Calculated properties

SG4 gives Rb$_{2}$AuCuSe$_{2}$ (space group C2/m) a lowest optical phonon at the zone centre (negative if imaginary) of 24.79 cm⁻¹.
LDA gives MgAuSb (space group F-43m) (+2% biaxial strain in the (001) plane) a lowest optical phonon at the zone centre (negative if imaginary) of 121.9 cm⁻¹.
SevenNet-0 (machine-learned potential) predicts that La$_{6}$Co$_{2}$Ni (space group P$\bar{3}$1m) (remark: doubtful: it relaxed to a cell whose proportions differ from the given one's by over 8%) has a lowest optical phonon at the zone centre (negative if imaginary) of -31.63 cm⁻¹.
HSE06 gives Ir$_{8}$AgAu (space group P2/m) a lowest optical phonon at the zone centre (negative if imaginary) of 61.11 cm⁻¹.
r2SCAN predicts that AuAlTe$_{2}$ (space group I$\bar{4}$2d) has a lowest optical phonon at the zone centre (negative if imaginary) of 19.98 cm⁻¹.
PBEsol gives K5AuP2 (space group R-3m) a lowest optical phonon at the zone centre (negative if imaginary) of 50.95 cm⁻¹.
PET-MAD-S 1.6 (machine-learned potential) predicts that LiIn$_{2}$BiSe$_{2}$ (space group I$\bar{4}$m2) has a lowest optical phonon at the zone centre (negative if imaginary) of 31.75 cm⁻¹.
EAM (force field) gives Ti$_{4}$CuAl (space group P4/mmm) a lowest optical phonon at the zone centre (negative if imaginary) of 98.36 cm⁻¹.
PBEsol predicts that LiIrPb$_{2}$O$_{6}$ (space group R3) has a lowest optical phonon at the zone centre (negative if imaginary) of 77.35 cm⁻¹.
rVV10 gives TiV$_{2}$SnS$_{8}$ (space group P2/m) a lowest optical phonon at the zone centre (negative if imaginary) of -111.8 cm⁻¹.
PET-OMAD-S (machine-learned potential) predicts that Pb5Sn2Se7 (space group Immm) (Immm order with 43% unlike pairs) has a lowest optical phonon at the zone centre (negative if imaginary) of -33.97 cm⁻¹.
MACE-MPA-0 (machine-learned potential) gives CoPtAs (space group P4/nmm) a lowest optical phonon at the zone centre (negative if imaginary) of 49.13 cm⁻¹.
SevenNet-l3i5 (machine-learned potential) gives Pd$_{8}$CoCuIn$_{6}$ (space group I4/mmm) a lowest optical phonon at the zone centre (negative if imaginary) of 15.42 cm⁻¹.
PBEsol gives BaLiPt (space group P4/nmm) a lowest optical phonon at the zone centre (negative if imaginary) of 52.47 cm⁻¹.
PBEsol predicts that Sc$_{4}$CAs$_{2}$ (space group I4/mmm) has a lowest optical phonon at the zone centre (negative if imaginary) of 113.6 cm⁻¹.
PET-MAD-S 1.6+D3(BJ) (machine-learned potential) predicts that AgScF$_{4}$ (space group P4/mmm) has a lowest optical phonon at the zone centre (negative if imaginary) of 115.3 cm⁻¹.
HSE06 gives Mg$_{2}$Co$_{3}$Ga (space group R$\bar{3}$m) (remark: doubtful) a lowest optical phonon at the zone centre (negative if imaginary) of 99.90 cm⁻¹.
rVV10 predicts that TiWS2Se2 (space group P-3m1) has a lowest optical phonon at the zone centre (negative if imaginary) of 34.48 cm⁻¹.
MACE-MPA-0 (machine-learned potential) predicts that Nb$_{2}$TiTa$_{5}$ (space group Imm2) has a lowest optical phonon at the zone centre (negative if imaginary) of 48.93 cm⁻¹.
MACE-MPA-0 (machine-learned potential) predicts that La$_{2}$Sc$_{4}$P$_{2}$S (space group Cm) has a lowest optical phonon at the zone centre (negative if imaginary) of 65.69 cm⁻¹.
PET-OMat-S (machine-learned potential) predicts that Ni$_{4}$BPb (space group P4/mmm) has a lowest optical phonon at the zone centre (negative if imaginary) of 81.08 cm⁻¹.
MACE-MPA-0 (machine-learned potential) gives TiWCo5NiAl4 (space group Pmmm) a lowest optical phonon at the zone centre (negative if imaginary) of 25.47 cm⁻¹.
MACE-MPA-0 (machine-learned potential) gives TiMoTaC3 (space group P3m1) a lowest optical phonon at the zone centre (negative if imaginary) of 71.17 cm⁻¹.
SevenNet-l3i5 (machine-learned potential) predicts that PdTl$_{2}$F$_{5}$ (space group P4/mmm) has a lowest optical phonon at the zone centre (negative if imaginary) of -47.14 cm⁻¹.
PET-OMat-S (machine-learned potential) gives K$_{2}$LiAgBr$_{2}$Cl$_{2}$ (space group Pmm2) a lowest optical phonon at the zone centre (negative if imaginary) of 28.71 cm⁻¹.
MACE-MPA-0 (machine-learned potential) predicts that Cd$_{3}$AsCl$_{2}$Br (space group Pm) has a lowest optical phonon at the zone centre (negative if imaginary) of 25.21 cm⁻¹.
MACE-MPA-0 (machine-learned potential) gives TaMoC$_{2}$ (space group P$\bar{6}$m2) a lowest optical phonon at the zone centre (negative if imaginary) of 140.3 cm⁻¹.
EAM (force field) gives Au2Pb (space group Fd-3m) (-1.5% biaxial strain in the (001) plane) a lowest optical phonon at the zone centre (negative if imaginary) of 44.50 cm⁻¹.
PBEsol gives Zr$_{4}$HfWN$_{6}$ (space group C2/m) a lowest optical phonon at the zone centre (negative if imaginary) of 85.12 cm⁻¹.
PET-OMat-S (machine-learned potential) gives W$_{4}$Ru$_{2}$CoCu (space group Amm2) a lowest optical phonon at the zone centre (negative if imaginary) of 69.50 cm⁻¹.
rVV10 gives C$_{18}$H$_{12}$N$_{6}$NiS$_{4}$ (space group P$\bar{1}$) (at 2 GPa) a lowest optical phonon at the zone centre (negative if imaginary) of 50.49 cm⁻¹.
PBEsol predicts that CoPtCu6 (space group P-6m2) has a lowest optical phonon at the zone centre (negative if imaginary) of 89.68 cm⁻¹.